We ran Boltzmann equation in r2SCAN on perovskite praseodymium scandium oxide and found that its proportion of κL due to wave-like phonon tunnelling at 300 K (Boltzmann equation, r2SCAN) is 7.43 %, its highest-to-lowest directional ratio of lattice thermal conductivity κl at 300 K obtained by solving the BTE with r2SCAN force constants is 1.17, its κ_lat along the lowest-conductivity axis (T = 300 K, BTE, r²SCAN) is 5.04 W m⁻¹ K⁻¹, its mean ratio of phonon line width to phonon frequency at 300 K (DFT-BTE, r2SCAN) is 2.40 % and its r²SCAN-calculated mean κph at 300 K is 5.5 W m⁻¹ K⁻¹.
We ran Boltzmann equation in r2SCAN+rVV10 on As2 Ba2 Ge1 [P21/c] and found that its proportion of κL due to wave-like phonon tunnelling at 300 K (Boltzmann equation, r2SCAN) is 7.47 %, its highest-to-lowest directional ratio of lattice thermal conductivity κl at 300 K obtained by solving the BTE with r2SCAN force constants is 1.13, its κ_lat along the lowest-conductivity axis (T = 300 K, BTE, r²SCAN) is 1.65 W m⁻¹ K⁻¹, its mean ratio of phonon line width to phonon frequency at 300 K (DFT-BTE, r2SCAN) is 1.33 % and its average lattice thermal conductivity at 300 K from the Boltzmann transport equation with r2SCAN is 1.77 W m⁻¹ K⁻¹.
We ran Boltzmann equation in r2SCAN on Cu2 Hg1 S3 Se1 Sn1 [Cm] and found that its proportion of κL due to wave-like phonon tunnelling at 300 K (Boltzmann equation, r2SCAN) is 5.33 % and its mean relative phonon linewidth at 300 K (r2SCAN) is 3.9 %.
We ran Boltzmann equation in r2SCAN+rVV10 on Tl2MgSnTe4 [I-42m] and found that its proportion of κL due to wave-like phonon tunnelling at 300 K (Boltzmann equation, r2SCAN) is 19.11 %, its lattice thermal conductivity anisotropy κ_max/κ_min at 300 K (dispersion-corrected r2SCAN) is 2.07, its κ_lat along the lowest-conductivity axis (T = 300 K, r2SCAN+rVV10) is 0.28 W m⁻¹ K⁻¹, its mean phonon Γ/ω (r2SCAN+vdW, 300 K) is 7.0 % and its average lattice thermal conductivity at 300 K from the Boltzmann transport equation with r2SCAN is 0.37 W m⁻¹ K⁻¹.